Compound; Symmetry; Case; Functional; Atomic volume [A^3/atom]
RbPbRhF6; F-43m, cubic; under 2 GPa; DFT (LDA); 13